DFT results

HgMg2S3 (mercury magnesium sulfide) [P3m1, no. 156], on the lattice of PbMg2S3 by DFT-PBEsol -> calculated band gap 0.65 eV
C5H6N2O5 [P-1, no. 2], at 1 GPa by DD-RSH-CAM -> calculated band gap 5.04 eV
BeP2 (beryllium phosphide) [P21/c, no. 14] by DFT-HSE06 -> calculated band gap 1.77 eV
InTi2N MAX phase, +3% biaxial strain in the (0001) plane, other dimensions held by DFT-r2SCAN -> calculated band gap 0.00 eV [experiment: unstrained InTi2N (Cr2AlC type, P63/mmc): band gap 0 eV (a metal, no gap)]
C4H7I2NSe2 [Cc], on the lattice of C4H7I2NS2 by DFT-HSE06 -> calculated band gap 3.10 eV
Sn3P4 [P-43m], +0.8% biaxial strain in the (111) plane by DD-RSH-CAM -> calculated band gap 1.39 eV
tetragonal YNbO4 [I41/a], +2% biaxial strain in the (001) plane by DFT-HSE06 -> calculated band gap 5.38 eV [experiment: unstrained YNbO4 (C2/c): optical gap 4.4 eV (luminescence excitation spectrum)]
PtZn8 intermetallic [I4/mmm, no. 139] by optPBE-vdW -> calculated band gap 0.00 eV
In4AlP4As [R3m], -2% biaxial strain in the (11-20) plane by DFT-r2SCAN -> calculated band gap 1.03 eV
C11H13ClN2O [P-1, no. 2], +1.5% uniaxial strain along [100], other dimensions held by B3PW91 -> calculated band gap 4.59 eV
Sb2STe2 [R-3m, no. 166] by DFT-HSE06 -> calculated band gap 0.42 eV
CrCo2Ge (chromium cobalt germanide) [P4/mmm, no. 123], +0.8% biaxial strain in the (110) plane by DFT-PBEsol -> calculated band gap 0.00 eV
MnCo2In3 [P4/mmm] by HSEsol -> calculated band gap 0.00 eV
TiCr2AlC2 (titanium chromium aluminum carbide) [P63/mmc, no. 194], -2% uniaxial strain along [0001] by DFT-HSE06 -> calculated band gap 0.00 eV
MoWPt4Si6 (molybdenum tungsten platinum silicide) [Pm, no. 6], -1% biaxial strain in the (001) plane by rSCAN -> calculated band gap 0.00 eV
AlInTa2O8 [Cm], on the lattice of InFeTa2O8 by DFT-HSE06 -> calculated band gap 5.50 eV
GaAl5P6 [P31m] by GW (G0W0@PBE) -> calculated band gap 2.50 eV
RuTiZrPb3O9 [Amm2, no. 38] by DFT-PBEsol -> calculated band gap 0.00 eV
MoSe3 [P6322] by DFT-PBEsol -> calculated band gap 0.00 eV
Sn3TiS4Se4 [Pm, no. 6], -1.5% uniaxial strain along [010] by r²SCAN+rVV10 -> calculated band gap 0.00 eV
SrV2MoO8 (strontium vanadium molybdenum oxide) [C2/m, no. 12], -2.25% biaxial strain in the (010) plane by PBEsol+DMFT -> calculated band gap 0.00 eV
scheelite-type TcKO4 [I41/a, no. 88], +1.6% biaxial strain in the (001) plane by rSCAN -> calculated band gap 3.72 eV
AlInPSb [Pmmm, no. 47], on the lattice of InGaPSb by DFT-HSE06 -> calculated band gap 0.00 eV
H2MnO2 [C2/m, no. 12], -1% biaxial strain in the (001) plane by vdW-DF-C09 -> calculated band gap 0.97 eV